DFT results

Task: estimate the hybrid DFT (HSE06) result for an interstitial lithium atom in diamond cubic elemental silicon (Fd-3m, No. 227) (lowest-energy configuration for each charge state).
Answer: diagonal component of the isotropic elastic dipole tensor, P_11 = P_22 = P_33 (charge state +1, E_F at VBM, positive for lattice expansion) 3.8 eV

Task: estimate the DD-r2SCAN result for N on Si's site in zinc-blende SiGe (F-43m) (an ordered alloy, in its lowest form at each charge) (remark: not checked against measurements).
Answer: triply degenerate eigenvalue of the elastic dipole tensor (q = 0, > 0 for dilatation of the crystal) -10.9 eV

Task: estimate the DFT (r2SCAN) result for a substitutional iridium impurity at the cobalt site in fluorite-type cobalt disilicide (Fm-3m, No. 225) (remark: not checked against measurements).
Answer: elastic dipole P, with P_ij = P δ_ij (positive for expansion of the host) 9.9 eV